PrZnSbO (space group No. 129) by TM (remark: doubtful) → max. atomic spin moment m_s 1.916 μ_B
intermetallic Mg9GaSn2 (space group No. 123), In_Sn defect, 1/8 substitution by sX-LDA → D(E) averaged from about 0.4 eV below to about 0.4 eV above E_F 0.356 states/eV per atom